DFT results

BiSbS3 (space group R3m), -1.5% uniaxial strain along [1-100]
functional: vdW-DF-cx
strain energy per atom: 1.334 meV per atom
stress along the uniaxial loading direction (positive for tension): -1.081 GPa

SiGeO4 (space group Cmmm), (001) in-plane biaxial strain of -2.25%, no out-of-plane cell relaxation
functional: PBEsol
calculated lowest direct band-gap energy E_dir: 3.625 eV

Si5CGe4 (space group Imm2), under biaxial strain of +1.5% in the (001) plane
functional: GFN1-xTB (tight binding)
average volume per atom: 20 Å^3/atom

delta′-NbN (space group P63/mmc), +0.5% biaxial strain in the (0001) plane
functional: PBE
calculated band gap: 0.0 eV
expt.: unstrained NbN (phase not stated): band gap = 0 eV (a metal, no gap)

Ge5Si9 (space group R3m), under biaxial strain of +1.5% in the (10-10) plane
functional: PBE
remark: doubtful: the gap is so narrow that the bands may be inverted
m_h* (harmonic average over directions): 0.142 m_0

PtRuNa4Sb4 (space group C2/m)
functional: r2SCAN+rVV10
D(E) averaged from about 0.2 eV below to about 0.2 eV above E_F: 0.346 states/eV per atom

Al3NiRu4Ti2 (space group P4mm)
functional: PET-OMat-S (machine-learned potential)
lowest zone-center optical phonon frequency (negative if imaginary): 69.93 cm-1

ZnCdS2 (space group P3m1)
functional: PBEsol
m_e*: 0.13 m_0

MoWO6 (space group P4cc), under biaxial strain of -1.5% in the (001) plane
functional: r²SCAN
average volume per atom: 13 Å^3/atom

antifluorite Na2O, +2.4% axial strain in the [111] direction
functional: PBE
remark: without LO-TO splitting
highest optical phonon frequency at Γ: 273 cm-1

Fe5Co2Pt2Mn (space group P4/mmm)
functional: PET-OMat-S (machine-learned potential)
remark: without LO-TO splitting
highest optical phonon frequency at Γ: 263 cm-1

AlInO3 (space group R3m), [0001] axis strained by +1.6%, remaining dimensions unchanged
functional: HSE06@PBE
calculated lowest direct band-gap energy E_dir: 3.761 eV